Calculated properties

Crystal  Space group  Case  Functional  Result
monoclinic Rb3LaSb2Te6  No. 12  antimony-121 Mössbauer spectra  r2SCAN+rVV10  Sb IS vs. InSb -7.27 mm/s; Sb quadrupole coupling constant 0.80 mm/s; antimony electric field gradient (Vzz) -1.83 ×10²¹ V/m²; quadrupole asymmetry parameter for antimony 0.04
tetragonal ScHfFeCu  No. 99  -  r2SCAN  Fermi-level DOS including spin-orbit effects 0.70 per eV per atom; binding energy per atom relative to free atoms (SOC included) 4.77 eV per atom
hexagonal Nb2Ni3Cu  No. 194  -  r2SCAN  saturation magnetization 0.40 T; spin polarization at the Fermi level 4 %
tetragonal HfNiPt  No. 129  -  r2SCAN  modulus of the nickel nuclear quadrupole coupling e²Qq/h 4.25 MHz; highest NQR transition frequency for Ni 2.12 MHz